First-principles data

At the r2SCAN+D3(BJ)-ATM level, a Sr2Cu2ZnO2S2(100) slab (space group I4/mmm) (7.9 Å film) shows an E_surf of 1.02 J m-2. According to HSE06 hybrid DFT, an orthorhombic SrNbO3(100) slab (5.7 Å film) (remark: doubtful: it includes the strain energy of another functional's geometry) has an E_surf of 1.15 J m-2.